Calculated properties

[r2SCAN] MoNiIrSi2 (Pnma, orthorhombic): formation energy = -0.4 eV/atom
[r2SCAN] Nb3VBe4B4 (P-6m2, hexagonal): bulk modulus = 231 GPa
[r2SCAN+rVV10] HfTiSbTe6 (P-1, triclinic), no spin: formation energy = -0.6 eV/atom
[r2SCAN] V2BeP(11-2) surface (P21/m, monoclinic): surface energy = 2.0 J/m2